Crystal & Space group & Functional & Remark & Magnetic moment per atom [μB per atom] \\
\hline
Al$_{20}$BeLuB$_{41}$ & P-6, hexagonal & r2SCAN & - & 0.00 \\
pyrochlore Rh$_{2}$Tl$_{2}$O$_{7}$ & - & SCAN & - & 0.18 \\
Sr$_{2}$CuAs$_{2}$O$_{8}$ & C2/m, monoclinic & PBEsol & - & 0.00 \\
Ru$_{8}$V$_{4}$Mg$_{3}$Ge & Pm-3m, cubic & PBEsol & - & 0.00 \\
Ni$_{12}$Y$_{2}$P$_{7}$ & P-6, hexagonal & r²SCAN+rVV10 & - & 0.00 \\
BaMn(BO3)2 & R-3 & r²SCAN+rVV10 & - & 0.00 \\
In$_{8}$Ge$_{6}$O$_{28}$BP & P1, triclinic & r2SCAN & - & 0.00 \\
Hf4Ge7MoF32 & Pm & r²SCAN+rVV10 & the magnetic order is undecided & 0.09 \\
Cu$_{2}$Pd$_{3}$ & P4/mmm, tetragonal & r2SCAN & the magnetic order is undecided & 0.05 \\
Al$_{4}$CO$_{4}$ & P2$_{1}$, monoclinic & r²SCANh & - & 0.00 \\
Tl$_{2}$Pd & I4/mcm, tetragonal & r2SCAN & - & 0.00 \\
ThSi$_{2}$N$_{2}$ & P-3m1, trigonal & r²SCAN+D4 & - & 0.00 \\